First-principles data

HSE06 on r2SCAN geometries run on amorphous oxide with a metal composition of In:Ga:Zn = 1:4:1, Ga atom (bonded to 6 O; 3.82 Å from the defect) at an O vacancy holding two H (charge +2; as one H on metal and a hydroxyl; the missing O was bonded to 1 In, 1 Ga and 1 Zn; nearest metals Ga at 2.0 Å, In at 2.2 Å, Zn at 2.2 Å, Ga at 3.2 Å and Ga at 3.8 Å) (remark: such values missed their lab check; a learned potential made the glass) finished: quadrupole coupling C_Q of ⁷¹Ga = -19.3 MHz
LAK ΔSCF on r2SCAN geometries run on amorphous In-Zn oxide (In:Zn = 5:1), In atom (with a share of the trapped electrons; neighbours O at 2.12, 2.13, 2.23 and 2.34 Å; nearest metal In at 2.90 Å; 1.53 Å from the defect) at an O vacancy (charge 0; the missing O was bonded to 3 In; nearest metals In at 1.5 Å, In at 1.9 Å, In at 2.7 Å, In at 2.8 Å and Zn at 2.9 Å) (remark: not checked against measurements; a learned potential made the glass) finished: core-level In 3d binding-energy shift (relative to its element's mean in the defect-free film) = 0.16 eV
rev-vdW-DF2 run on Mg in place of one Ru atom in the top plane of the stepped Ru(10-15) surface finished: height of Mg above the clean surface's top atoms = 0.40 Å, displacement of Mg from the lattice site = 0.41 Å, distance from Mg to the nearest Ru = 2.82 Å, Bader charge of Mg = 1.32 e, largest displacement of a host atom = 0.08 Å
HSE06 hybrid DFT run on wurtzite gallium mononitride, V_N–Sc_Ga, charge +2, spin 1/2, about Cs symmetry, nucleus: Ga with 4 N at 1.93 to 2.04 Å, 5.13 Å from the atom with the most spin finished: quadrupole coupling eQVzz/h of ⁶⁹Ga = 24.5 MHz, field-gradient asymmetry η = 0.28, net spin on the atom (in its Voronoi cell) = 0.004 electrons, net s spin on the atom (in its PAW sphere) = 0.001 electrons, net p spin on the atom (in its PAW sphere) = 0.002 electrons, net d spin on the atom (in its PAW sphere) = 0.001 electrons